Simulation summary

When Mg on Ga's site next to a vacancy of P in zinc-blende GaP (space group F-43m) (charge -3, spin 1/2, about Cs symmetry, nucleus: P with 4 Ga at 2.35 to 2.45 Å, 2.45 Å from the atom with the most spin, mean of 2 alike) is calculated with DD-PBE0 on HSE06 geometries (remark: the isotropic part lacks core polarization), the isotropic ³¹P hyperfine coupling constant is 30.7 MHz and the axial hyperfine parameter b of phosphorus-31 (with A∥ = a + 2b) is 4.10 MHz.